Calculated properties

Formula  Space group  System  Functional  Remark  Result
CrAlF6  Fm-3m  -  MACE-MPA-0 (machine-learned potential)  -  longitudinal speed of sound in a polycrystal 8.219 km/s; transverse speed of sound in a polycrystal 4.772 km/s; elastic Debye temperature 663.4 K
LiHfRhPb  F-43m  -  DFT (PBEsol)  -  bulk modulus 130 GPa
CHCl3  P63  at 3 GPa  SCAN  -  calculated smallest direct gap 5.484 eV
trigonal GeSb4Te7  -  +2.25% shear strain between [11-20] and [1-100]  r²SCAN+rVV10  -  energy relative to the unstrained cell 1.572 meV/atom; shear stress 0.700 GPa
Hg3Zn5S6Se2  P3m1  -0.8% biaxial strain in the (0001) plane  HSE06 hybrid DFT  -  calculated smallest direct gap 0.677 eV
Au2Ag6Bi  Immm  +1.5% shear strain between [100] and [001]  HSE06 hybrid DFT  -  calculated band gap 0.00 eV
Zr3Co2Ga3  P-62m  +4.5% shear strain between [1-100] and [0001]  DFT (PBEsol)  -  density of states within about 0.2 eV of the Fermi level 0.574 states/eV per atom; energy relative to the unstrained cell 9.375 meV/atom; shear stress 4.050 GPa
Hf2ZrSnTe6S2  P2/m  -  TM  -  density of states within about 0.4 eV of the Fermi level 0.281 states/eV per atom
CaCu3Si2  C2/m  -  r2SCAN meta-GGA  -  density of states within about 0.4 eV of the Fermi level 0.385 states/eV per atom; energy relative to the P6/mmm structure -85.33 meV/atom
HfSi5N8  I-4  +3% biaxial strain in the (001) plane  SCAN+rVV10  -  energy relative to the unstrained cell 17.78 meV/atom; mean in-plane stress, positive in tension 9.512 GPa
Hf4N3  R-3m  -  PET-MAD-S 1.6 (machine-learned potential)  without LO-TO splitting  top optical phonon 517 cm-1
Pb3ZrTiRuO9  Amm2  +2.4% biaxial strain in the (100) plane  DFT (PBEsol)  doubtful: the k-mesh, or the interpolation on it, may be too coarse  density of states within about 0.4 eV of the Fermi level 0.249 states/eV per atom; spin polarisation near the Fermi level -16.51 %; largest spin moment on one atom 0.465 μB; energy relative to the unstrained cell 8.634 meV/atom; mean in-plane stress, positive in tension 3.775 GPa